Computed values

At the DFT-LDA level, PdNiTe4 (P2/m) shows a minimum optical phonon frequency ω_min at the Γ point (imaginary modes negative) of 84.95 cm-1. According to r2SCAN meta-GGA, La3ZnIn2 (#123) (+0.75% biaxial strain in the (001) plane) has a minimum optical phonon frequency ω_min at the Γ point (imaginary modes negative) of 59.16 cm-1.